First-principles data

GGA-PBEsol gives the (110) facet of Mn2IrAu (space group #123) (thickness t = 5.9 Å) (remark: not the ground state) a surface energy of 2.08 J/m².
GGA-PBE predicts that the (001) facet of FeTi2S4 (space group #12) (thickness t = 15.0 Å) (remark: doubtful) has a surface energy of 1.52 J/m².
r2SCAN meta-GGA predicts that the (100) facet of cesium trichlorochromate(II) (CsCrCl3) (space group #12) (thickness t = 12.4 Å) (remark: not the ground state) has a surface energy of 0.14 J/m².
GGA-PBEsol predicts that the (110) facet of WGeSi (space group #107) (thickness t = 9.2 Å) has a surface energy of 2.22 J/m².
r2SCAN+rVV10 predicts that the (110) facet of zinc-blende tantalum(IV) carbide (thickness t = 17.0 Å) (remark: doubtful: it includes the strain energy of another functional's geometry) has a surface energy of 2.63 J/m². Experimentally, TaC (phase not stated) has a mean surface energy of 1.29 J/m² (1373 K).
MACE-MPA-0 (machine-learned potential) gives the (11-20) surface of NbMoN2 (space group P63/mmc) (5.8 Å film) a surface energy of 2.17 J/m².
r2SCAN meta-GGA gives the (11-20) surface of NbVCO (space group R3m) (6.1 Å film) a surface energy of 2.47 J/m².
rigid-ion Morse (force field) gives the (0001) surface of alpha-quartz SiO2 (space group P3221) (9.2 Å film) a surface energy of 2.58 J/m². In experiments on SiO2 (quartz, P3121), the mean surface energy is 0.78 J/m² (powder).
GGA-PBEsol predicts that the (110) facet of MnCoAlSi (space group #216) (thickness t = 5.9 Å) (remark: doubtful) has a surface energy of 2.35 J/m².
GGA-PBE predicts that the (10-10) facet of thallium pyrovanadate (Tl4V2O7) (space group #164) (thickness t = 10.5 Å) has a surface energy of 0.16 J/m².
GGA-PBEsol predicts that the (110) facet of Pb5S4Te (space group #87) (thickness t = 6.7 Å) has a surface energy of 0.37 J/m².
SevenNet-l3i5+D3(BJ) (machine-learned potential) predicts that the (001) facet of karrooite (magnesium dititanate) (thickness t = 14.8 Å) has a surface energy of 1.41 J/m².
GGA-PBE predicts that the (11-20) surface of TiSiC2 (space group P3m1) (4.8 Å film) has a surface energy of 2.09 J/m².
r2SCAN meta-GGA predicts that the (001) facet of CoWP (space group #62) (thickness t = 10.0 Å) has a surface energy of 2.54 J/m².
optB86b-vdW predicts that the (010) facet of Ni2GeSi (space group #26) (thickness t = 5.6 Å) (remark: doubtful: it includes the strain energy of another functional's geometry) has a surface energy of 2.19 J/m².
MACE-MPA-0+D3(BJ) (machine-learned potential) gives the (11-20) facet of wurtzite zinc telluride (thickness t = 4.3 Å) a surface energy of 0.35 J/m². As measured, ZnTe (F-43m) has a surface energy of 0.56 J/m² ((110) face, fracture energy, fracture experiments).
r2SCAN meta-GGA predicts that the (100) facet of HfCoNiSi2 (space group #119) (thickness t = 5.6 Å) (remark: doubtful) has a surface energy of 2.54 J/m².
Buckingham (force field) gives the (001) surface of TiO2(B) (space group C2/m) (19.0 Å film) a surface energy of 1.04 J/m². When TiO2 (rutile, P42/mnm) is measured, the mean surface energy is 2.2 J/m² (anhydrous surface).
EAM (force field) gives the (111) facet of Au3Cu (space group #221) (thickness t = 9.2 Å) a surface energy of 1.26 J/m².
SevenNet-0 (machine-learned potential) predicts that the (11-20) facet of InGa3P4 (space group #156) (thickness t = 4.0 Å) has a surface energy of 0.49 J/m².
PET-OMAD-S (machine-learned potential) gives the (100) facet of W3Ge2Si4 (space group #12) (thickness t = 6.0 Å) a surface energy of 2.67 J/m².
DFT-LDA predicts that the (100) facet of Y2BiO2 (space group #139) (thickness t = 5.8 Å) has a surface energy of 1.25 J/m².
GGA-PBE gives the (11-20) surface of Mg2CdZnO4 (space group P3m1) (5.0 Å film) a surface energy of 0.98 J/m².
DFT-LDA gives the (11-20) facet of InGaAlAs3 (space group #156) (thickness t = 4.1 Å) (remark: doubtful: it includes the strain energy of another functional's geometry) a surface energy of 0.65 J/m².